First-principles data

- amorphous TiO2 with 4.1 OH per nm², reaction OH* + AcOH → OAc* + H2O (AcOH = acetic acid), 1.46 nm² cell, gas at 10 Pa: transition-state theory on r2SCAN+rVV10 (remark: this method missed its lab check on sticking probabilities; one patch of a glass that a learned potential made) Arrhenius activation energy of the reaction from the adsorbed state (250 °C) 0.12 eV, log10 of the prefactor of the reaction from the adsorbed state in s⁻¹ (250 °C) 12.7, log10 of the rate constant of the reaction from the adsorbed state in s⁻¹ (250 °C) 11.5, log10 of the reverse rate constant in s⁻¹ (250 °C) 12.3, log10 of the reaction probability per collision (250 °C) 0.0